{"formula": "polar orthorhombic Hf0.5Zr0.5O2(111) thin film (space group Pca2_1) with iridium (111) top and bottom electrodes shorted together", "case": "6 cation planes thick, ordered alloy, fcc Ir strained to fit the film, abrupt single-domain model, polarization counted from cubic fluorite, with 1 O removed for each outermost cation at its top interface, at the bottom electrode", "xc": "PBEsol on r2SCAN+rVV10 geometries", "remark": "the same calculation in r2SCAN+rVV10 missed its lab check; includes any change in the interface's bonding", "change in the electron barrier on polarization switching (pointing away from the electrode minus toward it) [eV]": -0.17}
{"formula": "short-circuited TiN(111)/Hf0.5Zr0.5O2(001)/TiN(111) capacitor with a polar Pca2_1 film and Ti-terminated electrodes", "case": "8 cation planes thick, ordered alloy, rock-salt TiN strained to fit the film, abrupt single-domain model, polarization counted from cubic fluorite, with 1/2 O removed and 1/2 F added for each outermost cation at its top interface, at the bottom electrode", "xc": "spin-polarized r2SCAN+rVV10 on geometries relaxed without spin", "remark": "the same calculation in r2SCAN+rVV10 missed its lab check; includes any change in the interface's bonding", "change in the electron barrier on polarization switching (pointing away from the electrode minus toward it) [eV]": 0.47}
{"formula": "short-circuited TaN(111)/wz-Al0.86B0.14N(0001)/TaN(111) heterostructure with each electrode terminated by its Ta plane", "case": "8 cation layers thick, ordered alloy with zigzag minority-cation chains, rock-salt TaN strained to match the film, single domain", "xc": "RPBE on r2SCAN+rVV10 geometries", "remark": "the same calculation in r2SCAN+rVV10 missed its lab check; an interface reacted; includes any change in the interface's bonding", "change in the electron barrier on polarization switching (pointing away from the electrode minus toward it) [eV]": -0.10}
{"formula": "short-circuited TiN(111)/wz-Al0.67Sc0.33N(0001)/TiN(111) heterostructure with each electrode terminated by its Ti plane", "case": "8 cation planes thick, ordered alloy with zigzag chains of the rarer cation, rock-salt TiN strained to fit the film, abrupt single-domain model, with 1/3 H added for each outermost cation at its top interface, at the top electrode", "xc": "PBEsol on r2SCAN+rVV10 geometries", "remark": "the same calculation in r2SCAN+rVV10 missed its lab check; the electrode is strained by up to 5.6%; includes any change in the interface's bonding", "change in the electron barrier on polarization switching (pointing away from the electrode minus toward it) [eV]": -0.65}
{"formula": "short-circuited Ru(0001)/wurtzite AlN(0001)/Ru(0001) capacitor", "case": "8 cation planes thick, hcp Ru strained to fit the film, abrupt single-domain model, with 1 N added for each outermost cation at its top interface, at the top electrode", "xc": "PBEsol with a finer k-mesh on r2SCAN+rVV10 geometries", "remark": "the same calculation in r2SCAN+rVV10 missed its lab check; includes any change in the interface's bonding", "change in the electron barrier on polarization switching (pointing away from the electrode minus toward it) [eV]": 0.06}
{"formula": "a shorted capacitor of polar (Pca21) HfO2 (001) between W(110) electrodes", "case": "8 cation planes thick, bcc W strained to fit the film, abrupt single-domain model, polarization counted from cubic fluorite, with 1/2 H added for each outermost cation at its top interface, at the bottom electrode", "xc": "PBEsol on r2SCAN+rVV10 geometries", "remark": "the same calculation in r2SCAN+rVV10 missed its lab check; includes any change in the interface's bonding", "change in the electron barrier on polarization switching (pointing away from the electrode minus toward it) [eV]": -0.43}
{"formula": "a shorted capacitor of wurtzite Al0.67Sc0.33N (0001) between Mo(110) electrodes", "case": "8 cation planes thick, ordered alloy with zigzag chains of the rarer cation, bcc Mo strained to fit the film, single domain, with Ti in place of the metal of the electrode's first plane at its top interface, at the top electrode", "xc": "LDA on r2SCAN+rVV10 geometries", "remark": "the same calculation in r2SCAN+rVV10 missed its lab check; an interface reacted; includes any change in the interface's bonding", "change in the electron barrier on polarization switching (pointing away from the electrode minus toward it) [eV]": -0.26}
{"formula": "shorted metal-ferroelectric-metal structure of Pca2_1 Hf0.5Zr0.5O2(001) with W(110) as top and bottom electrodes", "case": "8 cation planes thick, ordered alloy, bcc W strained to fit the film, abrupt single-domain model, polarization counted from cubic fluorite, with Mg in place of all the outermost cations and 1 O removed for each outermost cation at its top interface, at the top electrode", "xc": "LDA on r2SCAN+rVV10 geometries", "remark": "the same calculation in r2SCAN+rVV10 missed its lab check; includes any change in the interface's bonding", "change in the electron barrier on polarization switching (pointing away from the electrode minus toward it) [eV]": 0.33}
{"formula": "a shorted capacitor of polar (Pca21) HfO2 (111) between Ru(0001) electrodes", "case": "6 cation planes thick, hcp Ru strained to fit the film, abrupt single-domain model, polarization counted from cubic fluorite, with 1/2 O removed and 1/2 F added for each outermost cation at its top interface, at the bottom electrode", "xc": "PBEsol on r2SCAN+rVV10 geometries", "remark": "the same calculation in r2SCAN+rVV10 missed its lab check; includes any change in the interface's bonding", "change in the electron barrier on polarization switching (pointing away from the electrode minus toward it) [eV]": -0.25}
{"formula": "short-circuited RuO2(100)/Hf0.5Zr0.5O2(001)/RuO2(100) capacitor with a polar Pca2_1 film and O-terminated electrodes", "case": "8 cation planes thick, ordered alloy, rutile RuO2 strained to fit the film, abrupt single-domain model, polarization counted from cubic fluorite, with 1/2 O added and 1/2 H added for each outermost cation at its top interface, at the top electrode", "xc": "PBEsol with a finer k-mesh on r2SCAN+rVV10 geometries", "remark": "the same calculation in r2SCAN+rVV10 missed its lab check; sensitive to spin; includes any change in the interface's bonding", "change in the electron barrier on polarization switching (pointing away from the electrode minus toward it) [eV]": -0.02}
{"formula": "shorted metal-ferroelectric-metal structure of Pca2_1 ZrO2(001) with Mo(110) as top and bottom electrodes", "case": "8 cation planes thick, bcc Mo strained to fit the film, abrupt single-domain model, polarization counted from cubic fluorite, with 1/2 O removed and 1/2 N added for each outermost cation at its top interface, at the bottom electrode", "xc": "PBEsol with a finer k-mesh on r2SCAN+rVV10 geometries", "remark": "the same calculation in r2SCAN+rVV10 missed its lab check; includes any change in the interface's bonding", "change in the electron barrier on polarization switching (pointing away from the electrode minus toward it) [eV]": -0.03}
{"formula": "polar orthorhombic Hf0.5Zr0.5O2(111) thin film (space group Pca2_1) with platinum (111) top and bottom electrodes shorted together", "case": "6 cation planes thick, ordered alloy, fcc Pt strained to fit the film, abrupt single-domain model, polarization counted from cubic fluorite, with W in place of all the outermost cations and 1 O added for each outermost cation at its top interface, at the bottom electrode", "xc": "spin-polarized r2SCAN+rVV10 on geometries relaxed without spin", "remark": "the same calculation in r2SCAN+rVV10 missed its lab check; an electrode reconstructed; sensitive to spin; includes any change in the interface's bonding", "change in the electron barrier on polarization switching (pointing away from the electrode minus toward it) [eV]": -0.06}
{"formula": "shorted metal-ferroelectric-metal structure of Pca2_1 Hf0.5Zr0.5O2(001) with Mo(110) as top and bottom electrodes", "case": "8-cation-plane ordered alloy film, ε_biaxial = +1%, Mo (bcc) strained to match, abrupt contacts, single-domain state, P vs. cubic fluorite", "xc": "LDA on r2SCAN+rVV10 geometries", "remark": "the same calculation in r2SCAN+rVV10 missed its lab check; includes any change in the interface's bonding", "change in the electron barrier on polarization switching (pointing away from the electrode minus toward it) [eV]": 0.17}
{"formula": "shorted metal-ferroelectric-metal structure of Pca2_1 Hf0.5Zr0.5O2(111) with Ru(0001) as top and bottom electrodes", "case": "6 cation planes thick, ordered alloy, hcp Ru strained to fit the film, abrupt single-domain model, polarization counted from cubic fluorite, with Mo in place of the metal of the electrode's first plane at its top interface, at the top electrode", "xc": "TASK on r2SCAN+rVV10 geometries", "remark": "the same calculation in r2SCAN+rVV10 missed its lab check; includes any change in the interface's bonding", "change in the electron barrier on polarization switching (pointing away from the electrode minus toward it) [eV]": -0.13}
{"formula": "a shorted capacitor of wurtzite Ga0.67Sc0.33N (0001) between Si-ended CoSi2(111) electrodes", "case": "8 cation planes thick, ordered alloy with zigzag chains of the rarer cation, fluorite-type CoSi2 strained to fit the film, abrupt single-domain model", "xc": "LDA on r2SCAN+rVV10 geometries", "remark": "the same calculation in r2SCAN+rVV10 missed its lab check; includes any change in the interface's bonding", "change in the electron barrier on polarization switching (pointing away from the electrode minus toward it) [eV]": -0.55}
{"formula": "short-circuited metal-insulator-metal stack (metal: Pt(111), insulator: wurtzite Al0.67Sc0.33N(0001))", "case": "8 cation planes thick, ordered alloy with zigzag chains of the rarer cation, fcc Pt strained to fit the film, abrupt single-domain model, with Ru in place of the metal of the electrode's first plane at its top interface, at the top electrode", "xc": "TASK on r2SCAN+rVV10 geometries", "remark": "the same calculation in r2SCAN+rVV10 missed its lab check; an electrode reconstructed; includes any change in the interface's bonding", "change in the electron barrier on polarization switching (pointing away from the electrode minus toward it) [eV]": -0.26}
{"formula": "a shorted capacitor of polar (Pca21) ZrO2 (001) on Ti-ended TiN(111) and under Mo(110)", "case": "8 cation planes thick, rock-salt TiN and bcc Mo strained to fit the film, abrupt single-domain model, polarization counted from cubic fluorite, at the top electrode", "xc": "TASK on r2SCAN+rVV10 geometries", "remark": "the same calculation in r2SCAN+rVV10 missed its lab check; a band edge is near the Fermi level in r2SCAN+rVV10, so carriers may spill into the film; electrons in the film probably pin an interface's barrier; includes any change in the interface's bonding", "change in the electron barrier on polarization switching (pointing away from the electrode minus toward it) [eV]": -0.20}
{"formula": "short-circuited VN(111)/wz-ZnO(0001)/VN(111) heterostructure with each electrode terminated by its N plane", "case": "8 cation layers, mismatch taken up by straining the rock-salt VN, abrupt interfaces, no domain walls", "xc": "LDA on r2SCAN+rVV10 geometries", "remark": "the same calculation in r2SCAN+rVV10 missed its lab check; an electrode reconstructed; a band edge is near the Fermi level in r2SCAN+rVV10, so carriers may spill into the film; includes any change in the interface's bonding", "change in the electron barrier on polarization switching (pointing away from the electrode minus toward it) [eV]": 0.70}
{"formula": "zero-bias (short-circuit) wurtzite GaN(0001) capacitor with two MoO2-terminated SrMoO3(001) contacts", "case": "monodomain film of 8 cation layers, SrMoO3 in the cubic perovskite structure strained to match it, abrupt interfaces", "xc": "PBEsol with a finer k-mesh on r2SCAN+rVV10 geometries", "remark": "the same calculation in r2SCAN+rVV10 missed its lab check; a band edge is near the Fermi level in r2SCAN+rVV10, so carriers may spill into the film; includes any change in the interface's bonding", "change in the electron barrier on polarization switching (pointing away from the electrode minus toward it) [eV]": 1.08}
{"formula": "short-circuited capacitor of wurtzite Al0.67Sc0.33N (0001) between a Mo(110) bottom electrode and an Al(111) top electrode", "case": "8 cation planes thick, ordered alloy with zigzag chains of the rarer cation, bcc Mo and fcc Al strained to fit the film, abrupt single-domain model, at the bottom electrode", "xc": "RPBE on r2SCAN+rVV10 geometries", "remark": "the same calculation in r2SCAN+rVV10 missed its lab check; an electrode reconstructed; includes any change in the interface's bonding", "change in the electron barrier on polarization switching (pointing away from the electrode minus toward it) [eV]": -0.42}
{"formula": "polar tetragonal (P4mm) PbZr0.5Ti0.5O3(001) slab between the (001) faces of two short-circuited nickel electrodes", "case": "16 cation planes thick, ending in (Zr,Ti)O2 below and PbO above, ordered alloy, fcc Ni strained to fit the film, single domain, at the top electrode", "xc": "PBEsol with a finer k-mesh on r2SCAN+rVV10 geometries", "remark": "the same calculation in r2SCAN+rVV10 missed its lab check; an interface reacted; carriers spilled into the film in r2SCAN+rVV10, so barriers and fields reflect a pinned band edge, not the interface; includes any change in the interface's bonding", "change in the electron barrier on polarization switching (pointing away from the electrode minus toward it) [eV]": 0.09}